Compound	Symmetry	System	Method	Remark	Result
the reaction SiH3N(CH3)2* → N(CH3)2* + SiH3* on Si-terminated HfSi(210) (axes b < c < a)	-	-	harmonic transition-state theory on optB88-vdW//rev-vdW-DF2	the same calculation in rev-vdW-DF2 missed its lab check on barriers	decadic logarithm of the forward rate coefficient in s⁻¹ at 200 °C 6.7; decadic logarithm of the forward rate coefficient in s⁻¹ at 300 °C 7.8; decadic logarithm of the forward rate coefficient in s⁻¹ at 400 °C 8.5; log10 of the reverse rate coefficient in s⁻¹ per surface site at 300 °C, for unit coverages of the reacting species 7.2; base-10 logarithm of the reactive sticking coefficient at 300 °C 0.0
heavily Sn-doped GaN (P6₃mc) at a doping level of 6.1×10²⁰ cm⁻³ (1.39% of N replaced)	-	neutral dopants arranged periodically, fixed undoped r2SCAN cell, without spin-orbit interaction	LAK on r2SCAN geometries	not checked against measurements	computed doping-induced band gap change between the host-like band edges 0.092 eV
InAlP2 (P-4m2) with Ge on 12.5% of the Al sites (1.4×10²¹ cm⁻³)	-	ordered alloy, periodic array of neutral dopants, at the undoped r2SCAN lattice, no spin-orbit coupling	HSE06 on r2SCAN geometries	not checked against measurements	computed host Eg without dopants 2.265 eV
amorphous In-Ga-Zn oxide (In:Ga:Zn = 1:4:1)	-	O atom (neighbours Ga at 1.91 Å (which has 5 O), In at 2.06 Å (5 O), In at 2.16 Å (6 O)), defect-free, quenched sample 3, 1 eV broadening, energy scale calibrated to ZnO's measured peak	r2SCAN with half a core hole	not checked against measurements; a learned potential made the glass	O K-edge XAS peak cross-section (1st of 2 peaks) 0.88 Mb; absolute height of the 2nd of 2 peaks in the oxygen K-edge absorption spectrum 1.14 Mb
hydroxylated anatase TiO2(001), with 4.7 terminal OH per nm²	-	C atom (in C6H16N, which has no bond to the surface; bonded to 2 H, N and C; one of 3 alike) of reacted NEt3 (turned into C6H16N (with H from the slab, with no bond to the surface)), coverage 0.78 per nm²	r2SCAN ΔSCF on r2SCAN+rVV10 geometries	not checked against measurements; the real surface's full reconstruction is left out; other products may be lower	core-level C 1s binding-energy shift (relative to C bonded to 2 H, N and C in gaseous NEt3) 1.23 eV; initial-state part of the C 1s shift (relative to C bonded to 2 H, N and C in gaseous NEt3) 2.19 eV; final-state (screening) part of the C 1s shift (relative to C bonded to 2 H, N and C in gaseous NEt3) -0.96 eV
antimonselite (Sb2Se3)	-	palladium interstitial (Pd_i)	r2SCAN+rVV10 with HSE06 band edges	a lower state may be missing; a further charge may be stable	lowest stable charge state -2 e
amorphous In-Ga oxide (In:Ga = 1:2)	-	O atom (bonded to 1 In and 2 Ga at 1.86 to 2.25 Å), defect-free, quenched sample 6	HSE06 on r2SCAN geometries	such values missed their lab check; a learned potential made the glass	nuclear quadrupole coupling constant C_Q of ¹⁷O 6.17 MHz
amorphous In-Ga-Zn oxide (In:Ga:Zn = 3:1:2)	-	O atom (neighbours Zn at 1.95 Å (which has 4 O), In at 2.13 Å (5 O), In at 2.16 Å (5 O), In at 2.17 Å (6 O); 2.59 Å from the defect) at an O vacancy (charge 0; the missing O was bonded to 4 In; nearest metals In at 2.0 Å, In at 2.1 Å, In at 2.2 Å, In at 2.6 Å and Ga at 3.5 Å)	LAK ΔSCF on r2SCAN geometries	not checked against measurements; a learned potential made the glass; includes a lasting rearrangement of the glass	O 1s binding energy relative to the average for oxygen in the defect-free film 0.01 eV
Ge-Si bond breaking by H2O, with assistance from H3PO4, in the water-solvated GeH(SiH3)(OH)-SiH3 cluster model of SiGe	-	with 3 extra water molecules treated explicitly, 1 mol L⁻¹ etchant, direct pathway involving no adduct	r2SCAN-D4/SMD//B3LYP-D4	this method missed its lab check; in ωB97M-V/SMD it lies below a neighboring minimum, so is no barrier from that side	ΔG(separated reactants → TS2) at 25 °C (H transfer) 153.2 kJ mol⁻¹; ΔG‡ of TS3 (step with 2 H transfers) with respect to the separated reactants at 25 °C 149.5 kJ mol⁻¹
CO* → C* + O* on CO-precovered Ir(211) (9.1 CO/nm²)	-	periodic surface cell of 1.09 square nanometres	rev-vdW-DF2	this method missed its lab check on clean surfaces' barriers	energy barrier for the surface reaction from the adsorbed initial state 2.70 eV; activation barrier for the back reaction starting from separately adsorbed products 1.08 eV; TS energy vs. gas-phase reactant 1.07 eV; coverage-induced shift of the transition-state energy from its clean-surface value, both relative to the gas phase 1.46 eV
monoclinic HfO2	#14	magnesium–carbon defect pair (Mg_Hf–C_O), charge 0, spin 1, on the O site with 3 Hf at a mean 2.08 Å, about C1 symmetry, nucleus: C with 1 O at 1.33 Å, 3 Hf at 2.34 to 2.74 Å and 1 Mg at 2.36 Å, part of the defect and with the most spin	HSE06	the ground state is unsure	principal ¹³C hyperfine coupling constant of smallest magnitude -11.4 MHz; A(¹³C) principal value (second largest in magnitude) 77.5 MHz; A(¹³C) principal value (largest in magnitude) 89.9 MHz; core spin-polarisation contribution to the ¹³C Fermi contact term -69.0 MHz
zinc-blende InP	F-43m	C on P's site next to P on In's site, in its lowest form at each charge	r2SCAN	-	relaxation volume ΔV_rel of the -1 charge state, Fermi energy at the valence band edge -27.1 Å^3; ΔV_rel (q = -1, EF = EC) -40.8 Å^3; rate of change of the formation energy with equibiaxial tensile strain in (001), charge -1, Fermi level at the top of the valence band 105 meV/%; minimum ∂E_form/∂ε over orientations, uniaxial tension along [110] with lateral relaxation, charge state -1, Fermi level at Ev 51 meV/%; maximum strain derivative of the defect formation energy over orientations, uniaxial tension along [110], charge state -1, Fermi level at the VBM 54 meV/%